compound	system	theory	result
gaseous SF	-	PBE0-D3(BJ)	S-F distance (centre to ligand) 1.596 Å; intrinsic atomic orbital charge on the central S 0.40 e; Bader charge on the central S 0.64 e
gaseous SFCl⁻	doublet, anion of: chlorofluorosulfur	ωB97X-D3(BJ)	S-F distance 1.751 Å; S-Cl distance 2.396 Å; Cl-S-F angle 161 degrees